Calculated properties

SrYAgSe3 [Cmcm] by r2SCAN with spin–orbit coupling → undoped Seebeck coefficient (900 K) -134 μV/K
tetragonal TmAgTe₂ by r2SCAN with spin–orbit coupling (remark: The undoped crystal's own electrons and holes change the coefficient by 10 μV/K or more up to 10¹⁸ per cm³ at 900 K, and the second set's often at heavier doping and lower temperature too. Those values hang on the gap, and on giving electrons and holes the same relaxation time. r2SCAN usually makes a gap too narrow. In the DFT code and without spin-orbit coupling, HSE06 gives these bands a gap of 1.40 eV) → undoped Seebeck coefficient (600 K) 141 μV/K, undoped Seebeck coefficient (900 K) 67 μV/K